Calculated properties

Task: estimate the rev-vdW-DF2 result for the reaction TiF4* → TiF3* + F* on Al-terminated γ-TiAl(110) precovered with 17.5 Al per nm² (periodic surface cell of 1.37 square nanometres) (remark: this method missed its lab check on clean surfaces' barriers; the saddle has no imaginary mode on a rigid slab).
Answer: barrier height from the adsorbed reactant to the transition state 0.73 eV, TS energy vs. gas-phase reactant -0.88 eV and E$_{TS}$(covered) − E$_{TS}$(clean), both relative to the gas phase 0.56 eV

Q: What does RPBE//rev-vdW-DF2 give for loss of CH$_3$ from adsorbed Nb(CH$_3$)$_3$Cl$_2$, giving Nb(CH$_3$)$_2$Cl$_2$* and CH$_3$*, on Si-terminated NbSi$_2$(10$\bar{1}$2) already carrying 3.3 N(CH$_3$)$_2$ per nm² (periodic surface cell of 1.53 square nanometres) (remark: the layer rearranges into a higher form than its reference, and a lower one may exist; the search may have missed a lower arrangement of the layer; the reactant is unbound in this method, so this means little)?
A: The barrier height from the adsorbed reactant to the transition state is 0.20 eV.